According to r²SCAN+rVV10, Cs2LiYCl6 (P-3m1) has a net magnetization of 0.0 Bohr magnetons per atom.
According to optB86b-vdW, HfPdS4 (P-3m1, No. 164) has a net magnetization of 0.0 Bohr magnetons per atom.
At the DFT-r2SCAN level, ZnPd2Mn (I4/mmm, No. 139) shows a net magnetization of 0.0 Bohr magnetons per atom.
At the DFT-r2SCAN level, InPbSeI (P63mc, No. 186) shows a net magnetization of 0.0 Bohr magnetons per atom.
At the DFT-r2SCAN level, CuBiSe2 (R-3m, No. 166) shows a net magnetization of 0.0 Bohr magnetons per atom.
At the rev-vdW-DF2 level, SrPbTe2O6 (Pm, No. 6) shows a net magnetization of 0.0 Bohr magnetons per atom.
According to DFT-r2SCAN, TlRh2Sc (Fm-3m, No. 225) has a net magnetization of 0.0 Bohr magnetons per atom.
According to DFT-HSE06, CrAuTeSe (R3m, No. 160) has a net magnetization of 0.0 Bohr magnetons per atom.
At the DFT-r2SCAN level, Al2CuLi (P-3m1, No. 164) shows a net magnetization of 0.0 Bohr magnetons per atom.
According to r²SCAN+rVV10, GaAl2AsSe3 (Cm) has a net magnetization of 0.0 Bohr magnetons per atom.
According to DFT-r2SCAN, LaAl3C3 (P63/mmc) has a net magnetization of 0.0 Bohr magnetons per atom.
According to r²SCAN+rVV10, argyrodite Li6O5PCl has a net magnetization of 0.0 Bohr magnetons per atom.
According to r²SCAN+rVV10, RbMgSF (I-4m2) has a net magnetization of 0.0 Bohr magnetons per atom.
According to r²SCAN+D4, SbBr2 (P4/nbm, No. 125) has a net magnetization of 0.0 Bohr magnetons per atom.
According to vdW-DF3-opt2, HgPO2F2 (P-1, No. 2) has a net magnetization of 0.0 Bohr magnetons per atom.
At the r²SCAN+U level, AlCo5Li2O8 (Immm, No. 71) shows a net magnetization of 0.2 Bohr magnetons per atom.
According to DFT-r2SCAN, CuMn2LiAs2 (Ibam, No. 72) has a net magnetization of 0.0 Bohr magnetons per atom.
According to r²SCAN+rVV10, AuKPo (P4/nmm, No. 129) has a net magnetization of 0.0 Bohr magnetons per atom.
According to DFT-r2SCAN, Pa3Sb4 (I-43d, No. 220) (remark: the magnetic order is undecided) has a net magnetization of 0.4 Bohr magnetons per atom.
According to DFT-r2SCAN, Cs2PtP2 (Cmcm) has a net magnetization of 0.0 Bohr magnetons per atom.
According to DFT-r2SCAN, Ca3GeO (P-62c, No. 190) has a net magnetization of 0.0 Bohr magnetons per atom.
According to DFT-r2SCAN, Bi2Mn2Mg (P-3m1, No. 164) has a net magnetization of 0.0 Bohr magnetons per atom.
According to r²SCAN+rVV10, ReO2F (P4/mmm) has a net magnetization of 0.0 Bohr magnetons per atom.
According to DFT-HSE06, Zn2Ge2SbP3 (C2) has a net magnetization of 0.0 Bohr magnetons per atom.
According to optB86b-vdW, PbSbO2I (I4mm, No. 107) has a net magnetization of 0.0 Bohr magnetons per atom.
According to DFT-r2SCAN, In2SiF6 (Fm-3m, No. 225) has a net magnetization of 0.0 Bohr magnetons per atom.
According to r²SCAN+rVV10, Cs2TeI2Cl4 (P-1, No. 2) has a net magnetization of 0.0 Bohr magnetons per atom.
At the DFT-r2SCAN level, TaTe4 (P4/mcc, No. 124) shows a net magnetization of 0.0 Bohr magnetons per atom.
According to DFT-r2SCAN, KNaTa2O6 (R3) has a net magnetization of 0.0 Bohr magnetons per atom.
According to PBE0, Th2Si(P2O7)3 (P21/m) has a net magnetization of 0.0 Bohr magnetons per atom.
At the HSE06+D3 level, MgNaAs (Pnma, No. 62) shows a net magnetization of 0.0 Bohr magnetons per atom.
At the DFT-r2SCAN level, W2TbNaO8 (P1, No. 1) (remark: 4f moments left out) shows a net magnetization of 0.0 Bohr magnetons per atom.